First-principles data

compound, case, functional, remark, result
indium- and fluorine-doped TiO2 anatase (1 In in place of titanium and 1 F in place of oxygen in 16 formula units), "zero-stress geometry, most favorable configuration found, SG Pmm2", r2SCAN+rVV10, not checked against measurements, ⟨Ti–X⟩ bond length 1.942 angstrom; shortest Ti–X bond (X = any bonded atom) 1.850 angstrom; ECoN(Ti) 5.9; greatest distance of any Ti atom from its ideal site 0.15 angstrom; ⟨In–X⟩ bond length 2.121 angstrom; shortest In–X bond (X = any bonded atom) 2.043 angstrom
"anatase TiO2:Zn,Ta (1 Zn and 2 Ta at Ti sites, 16-formula-unit cell)", "minimum-energy configuration among those examined, no residual stress, sp. gr. P-4m2", r2SCAN+rVV10, not checked against measurements, ⟨Ti–X⟩ bond length 1.946 angstrom; ECoN(Ti) 5.9; ⟨Zn–X⟩ bond length 2.026 angstrom; ECoN(Zn) 5.4; ⟨Ta–X⟩ bond length 1.971 angstrom; ECoN(Ta) 5.9